Calculated properties

At the DFT (PBEsol) level, Al3AuCuNiZr3 [P-6] shows a density of states within about 0.2 eV of the Fermi energy of 0.478 states/eV per atom, a Hill shear modulus of 72.46 GPa, an aggregate Young's modulus Y (VRH) of 185.9 GPa, a C11 of 223.9 GPa, a C12 of 90.56 GPa and a C13 of 115.1 GPa.
At the BLYP level, cubic antiperovskite Ca3GeO [Pm-3m] (at 4 gigapascals) (remark: doubtful) shows a lowest q = 0 optical phonon frequency ν_opt (minus sign if imaginary) of 98.24 cm^-1.
At the r2SCAN meta-GGA level, F6SrV [R-3m] (in the BaVF6 lattice) shows a mean NN distance of 1.970 angstrom and a ⟨d⟩ from the Sr site to its 12 NNs of 2.827 angstrom.
According to r2SCAN meta-GGA, Mo2N4TaW [Amm2] has a density of states within about 0.2 eV of the Fermi energy of 0.414 states/eV per atom.
According to B3PW91, K2NiF4-type dipotassium tetrafluorozincate has a calculated E_gap of 6.96 eV.
At the WC level, Al2V [Cmmm] (in the TiAl2 lattice) shows a density of states within about 0.2 eV of the Fermi energy of 0.827 states/eV per atom.
At the rVV10 level, H2HfSe [R-3m] shows a C13 of 14.31 GPa, a C33 of 62.30 GPa, a C44 of 12.84 GPa and a polycrystalline Poisson's ratio ν (Hill average) of 0.267.
According to PET-OMAD-S (machine-learned potential), GaIrRhTi [I-4m2] has a C44 of 109.2 GPa, a polycrystalline Poisson's ratio ν (Hill average) of 0.309, a polycrystalline longitudinal sound velocity of 5.277 km s⁻¹, a transverse sound velocity vt of the polycrystalline aggregate of 2.773 km s⁻¹ and a Debye temperature (elastic) of 383.4 K.